At the B3LYP-D4/C-PCM level, INT1 for F⁻-mediated Si–Ge bond cleavage in Si(GeH₃)(OH)₂–GeH₃ (SiGe cluster model) in water (6 further explicit waters, etchant at 1 mol/L, associative path; at this point: adduct) shows a d(Si–Ge) for the bond to the leaving group of 2.421 Å, a Si–F bond distance (new bond) of 1.794 Å and an angle between the newly formed bond and the leaving-group bond of 86 degrees.

According to B3LYP-D4/C-PCM, the intermediate in the aqueous oxidation of the Si-Ge bond of Si(GeH3)(OH)2-GeH3 (a cluster model of SiGe) by HO2⁻ (4 further explicit waters, etchant at 1 mol/L, multistep oxidation; at this point: adduct) has a d(Si–Ge) for the bond to the leaving group of 2.445 Å.

According to B3LYP-D4/C-PCM, the second intermediate (Int2) in aqueous F⁻ cleavage of the Si-Ge bond in the Si(OH)₃-Ge(GeH₃)₃ SiGe cluster model (3 further explicit waters, etchant at 1 mol/L, associative path; at this point: with the bond broken and a new group on the center) has a d(Si–Ge) for the bond to the leaving group of 4.210 Å, a Si–F bond distance (new bond) of 1.610 Å and an angle between the newly formed bond and the leaving-group bond of 101 degrees.

According to B3LYP-D4/C-PCM, the second intermediate in the aqueous cleavage of the Si-Ge bond of Si(GeH3)2(OH)-GeH3 (a cluster model of SiGe) by OH⁻ with N(CH3)4⁺ (3 further explicit waters, etchant at 1 mol/L, its parts already together, associative path; at this point: with the bond broken and a new group on the center) has a d(Si–Ge) for the bond to the leaving group of 4.354 Å.

At the B3LYP-D4/C-PCM level, the SiH(OH)₂-GeH₃ cluster model of SiGe at the first transition state of silicon–germanium bond scission by NH₂O⁻ in water (3 further explicit waters, etchant at 1 mol/L, associative path; at this point: Si-O forms) shows a d(Si–Ge) for the bond to the leaving group of 2.395 Å, a magnitude of the unstable-mode frequency of 120 1/cm, an internuclear distance of the nascent Si–O bond of 2.326 Å and an angle between the forming bond and the leaving-group bond of 78 degrees.

At the B3LYP-D4/C-PCM level, the transition state in the aqueous oxidation of the Si-Ge bond of SiH3-GeH3 (a cluster model of SiGe) by ClO⁻ (3 further explicit waters, etchant at 1 mol/L, one-step oxidation; at this point: Si-O forms, Ge-O forms, Si-Ge breaks and O-Cl breaks) shows a d(Si–Ge) for the bond to the leaving group of 2.484 Å, a magnitude of the unstable-mode frequency of 347 1/cm, an internuclear distance of the nascent Si–O bond of 1.833 Å and an angle between the forming bond and the leaving-group bond of 77 degrees.

According to B3LYP-D4/C-PCM, the third transition state in the aqueous oxidation of the Si-Ge bond of Si(OH)2-Ge on an edge of a ten-atom cage cut from silicon and capped with H, as on a (100) face, with Si elsewhere (a cluster model of SiGe) by H2O2 (3 further explicit waters, etchant at 1 mol/L, multistep oxidation; at this point: Ge-O forms, Si-Ge breaks, O-O breaks and 3 H transfers) has a d(Si–Ge) for the bond to the leaving group of 2.579 Å and a magnitude of the unstable-mode frequency of 361 1/cm.